Calculated properties

compound & system & method & remark & magnetic moment at the Mn solute site [μB] \\
\hline
Mn replacing Ni at a (101) twin boundary in NiSi (MnP-type) & with 1.98 solute atoms per square nanometre & PBEsol & a lower structure may exist; the solute's site lies off the boundary plane & 2.72 \\
Mn substituting for Si at the (101) twin boundary in C54 TiSi2 & 2.49 solute atoms per nm², with a the shortest axis and c the longest & LDA & - & 2.39 \\